Simulation summary

- AgSrCO3F (P-6m2): r2SCAN meta-GGA computed band-gap energy 2.32 eV
- Rb$_{2}$H$_{4}$SeSI$_{2}$ (Pmm2, orthorhombic): HISS computed band-gap energy 4.95 eV
- Pt$_{2}$CuZn (Fm$\bar{3}$m, cubic): LDA (VWN) computed band-gap energy 0.00 eV
- TaNb3C2Sb2 (P3m1): mBEEF computed band-gap energy 0.00 eV
- ordered Ba$_{0.25}$Ca$_{0.75}$Se (P4/mmm, tetragonal), at 2 gigapascals: DSH computed band-gap energy 3.46 eV
- ordered SnS$_{1.75}$Te$_{0.25}$ (R3m, rhombohedral): HSE06 hybrid DFT computed band-gap energy 1.14 eV
- WGe2 (I4/mmm), +1.5% uniaxial strain along [100]: optB88-vdW computed band-gap energy 0.00 eV
- MoCoAl$_{2}$ (P4/mmm, tetragonal): r²SCAN+SOC (remark: not the ground state; doubtful) computed band-gap energy 0.00 eV